{"compound": "wurtzite aluminium nitride", "system": "zinc–hafnium complex (ZnAl–HfAl), charge 0, atom: Zn with 4 N at 2.01 to 2.06 Å, part of the defect", "method": "PBEsol ΔSCF on r²SCAN geometries", "remark": "such values missed their lab check, which had only other elements", "ΔE_B(Zn 2p) relative to Zn_Al (q = -1) [eV]": 0.61}
{"compound": "NH3-assisted hydrolysis of the Si–N bond in the silicon nitride cluster model Si(NHSiH3)2(NH2)-NH2 in aqueous solution", "system": "3 additional explicit water molecules, 1 M etchant, associative mechanism", "method": "PBE0-D3(BJ)/SMD//B3LYP-D4", "remark": "this method missed its lab check; in ωB97M-V/SMD it lies below a neighboring minimum, so is no barrier from that side", "free energy at 25 °C of the second activated complex (2 hydrogen transfers) relative to the sum of the individual reactant free energies [kJ mol⁻¹]": 55.3, "Gibbs free energy of TS3 (Si-N bond cleavage) relative to the separated reactants at 25 °C [kJ mol⁻¹]": 7.3}
{"compound": "TiAlN2", "space_group": "I41/amd", "system": "osmium diffusion via vacancies, atomically ordered alloy, impurity substituting for nitrogen and paired with a vacant nitrogen site", "method": "PBEsol on r²SCAN geometries", "remark": "the same calculation in r2SCAN missed its lab check", "activation energy of diffusion at a fixed vacancy concentration [eV]": 2.21}
{"compound": "tetragonal strontium titanium oxide", "space_group": "I4/mcm", "system": "zinc-for-titanium substitution (ZnTi), charge -1, spin 1/2, about C1 symmetry, nucleus: Ti with 6 O at 1.86 to 2.04 Å, 1.96 Å from the atom with the most spin", "method": "r²SCAN on HSE06 geometries", "remark": "this charge is never the stable one; some of the distortion may be the host's own; in a test radical the isotropic part was over 25% off the all-electron value", "isotropic HFCC of titanium-47 [MHz]": 5.53, "⁴⁷Ti anisotropic hyperfine coupling b (A∥ = a + 2b) [MHz]": 0.22}
{"compound": "pristine (0001) facet of Ti", "system": "ordered monolayer of the thiol C12H26S (R-SH → RS* + ½ H2, R = dodecyl), surface density 3.85 molecules per nm², 2 in each cell", "method": "rev-vdW-DF2", "remark": "r2SCAN+rVV10's magnetism here may be an artefact; without spin, though the layer may be magnetic", "number of gauche dihedrals in the tail chains [per cell]": 0, "average number of bonds between adsorbate and surface, N_b [per molecule]": 4, "average adsorbate–substrate bond length d(S–Ti) [Å]": 2.53}
{"compound": "antipolar orthorhombic Pbca ZrO2 with a tin cation fraction of 6.25%", "system": "Zr30Sn2O64 SQS supercell, one configuration, matched to the polar phase's (111) plane at -2% biaxial strain, own lowest-energy orientation", "method": "PBEsol", "remark": "not checked against measurements", "ΔE vs. polar Pca21 film [meV per formula unit]": -19.1}
{"compound": "zinc-blende cadmium(II) telluride", "system": "cadmium antisite on the tellurium site (CdTe), charge +2, atom: Cd with 4 Cd at 3.32 to 3.44 Å, part of the defect", "method": "r²SCAN ΔSCF", "remark": "such values missed their lab check, which had only other elements", "Cd 3d core-level binding energy shift from the defect-free crystal [eV]": 1.25, "Cd 3d BE shift due to initial-state effects, relative to the perfect lattice [eV]": 0.91, "final-state contribution to the Cd 3d core-level shift relative to the perfect crystal [eV]": 0.34}
{"compound": "ferroelectric orthorhombic hafnium dioxide", "system": "zirconium–fluorine complex (ZrHf–FO), charge 0, spin 1/2, on the O site with 3 Hf at a mean 2.10 Å, about C1 symmetry, nucleus: F with 1 Zr at 2.21 Å, 2 Hf at 2.24 to 2.26 Å and 1 O at 2.45 Å, part of the defect, 2.21 Å from the atom with the most spin", "method": "r²SCAN on HSE06 geometries", "remark": "the electron may be partly the host's own; in a test radical the isotropic part was over 25% off the all-electron value", "a_iso(¹⁹F) [MHz]": 5.76, "axial component b of the fluorine-19 hyperfine interaction (A∥ = a_iso + 2b) [MHz]": 7.34}
{"compound": "C", "space_group": "Fd-3m", "system": "In on C's site, charge 0, spin 1/2, about C3v symmetry, nucleus: C with 3 C at 1.49 to 1.51 Å and 1 In at 1.89 Å, 3.11 Å from the atom with the most spin, mean of 3 alike", "method": "r²SCAN on HSE06 geometries", "spin density integrated over the atom's Voronoi cell [electrons]": 0.040}
{"compound": "OsAl", "space_group": "Pm-3m", "system": "scandium diffusion via vacancies, substitutional on the Al site, paired with V_Al", "method": "r2SCAN", "remark": "this method missed its lab check; an upper bound", "activation energy of diffusion at a fixed vacancy concentration [eV]": 3.99}
{"compound": "Sc in place of one Mo atom 1.5 Å below the Si-terminated Mo3Si(110) surface", "method": "rev-vdW-DF2", "Δz of Sc from the topmost clean-surface atoms (positive outward) [Å]": -1.39, "off-site relaxation distance of scandium [Å]": 0.15, "Sc–Mo NN distance [Å]": 2.47, "Sc–Si NN distance [Å]": 2.68, "net Bader charge of Sc [e]": 1.16, "largest atomic displacement in the host lattice [Å]": 0.10}
{"compound": "Ge(100)-(2×1) with one H on each dimer atom and adsorbed CF4", "system": "undissociated, 0.78 molecules/nm²", "method": "ωB97M-V//r²SCAN+rVV10", "remark": "not checked against measurements", "adsorbate binding energy E_b (more negative = stronger binding) [eV]": -0.21}